Computed values

At the PBEsol level, TlSbZr2O6 (Amm2) (on the lattice of TlSbTi2O6) shows an average electron effective mass of 0.35 m_0.

According to r²SCAN, ordered In0.5Ga0.25Al0.25N (Pm, No. 6) has an average electron effective mass of 0.14 m_0.

At the r²SCAN level, LaAlO3 (Imma) (+2.4% biaxial strain in the (001) plane) shows an average electron effective mass of 0.65 m_0.

At the LDA+SOC level, ordered In0.25Ga0.75Se0.75S0.25 (P3m1, No. 156) (at 2 GPa) shows an average electron effective mass of 0.09 m_0.